Calculated properties

compound, symmetry, system, functional, remark, result
TiF, "R-3m, no. 166", "sheet, 1L nanosheet", rVV10, -, theoretical bandgap energy 0.00 eV
LaIr4Ge6, "I-42m, no. 121", -, r2SCAN, -, ΔHf -0.53 eV per atom
CdZn6S7, C2, -, r2SCAN, -, cell length a 12.19 angstrom; b 5.461 angstrom; lattice constant c 8.632 angstrom
D022 NbAl3, -, -, HSE06, -, density of states within about 0.4 eV of the Fermi energy 0.130 states/eV per atom
SrAg2SeTe, P3m1, "(11-20) surface, 4.5 Å film", MACE-MPA-0 (machine-learned potential), -, surface formation energy 0.29 J m-2
Ca2Pd2Ga, C2/c, "(100) surface, 14.3 Å film", r2SCAN, -, work function Φ 3.16 eV
HfZrSn2S8, "P2/m, no. 10", -, HSE06+D3(BJ), -, theoretical largest energy gap near the Fermi level 0.792 eV; theoretical energy of the lowest unoccupied state relative to the highest occupied state 0.792 eV
NaCl-type AlP, -, -, rSCAN, doubtful, density of states within about 0.4 eV of the Fermi energy 0.302 states/eV per atom
YAu2Al3, "P6/mmm, no. 191", "Sn on the Al site (Sn_Al), 1 of 18 replaced", HSE12s, -, density of states within about 0.4 eV of the Fermi energy 0.258 states/eV per atom
FeSi2, P4/mmm, "Cd substituting for Fe, 1 in 8", OFR2, -, density of states within about 0.4 eV of the Fermi energy 0.346 states/eV per atom; spin polarisation near the Fermi level 42.66 %; total magnetic moment per cell 3.779 Bohr magnetons; largest single-site spin moment (m_max) 0.725 Bohr magnetons
TiPt4S4Se6, "P3m1, no. 156", "neutral Pt antisite on the Se site (Pt_Se) (site 3 of 6), 45-atom simulation cell, with respect to the elemental phases", SCAN+rVV10, doubtful: it includes the strain energy of another functional's geometry, defect formation enthalpy ΔHf 1.05 eV
Y3NiAl3Ge2, P-62m, "(10-10) surface, 6.0 Å film", PBEsol, -, density of states within about 0.2 eV of the Fermi energy 0.406 states/eV per atom
WPd9Zn2, "P4/mmm, no. 123", -, HSE06, -, ΔHf -0.36 eV per atom
CaCu4Zn4, "I4/m, no. 87", -, r2SCAN, -, mean atomic volume 16.2 Å3/atom
Si2GeSn, P2/m, -, HSE06, -, theoretical bandgap energy 0.24 eV
CsNa2TaS4, "I-42m, no. 121", -, HSE06, -, theoretical direct band gap 3.570 eV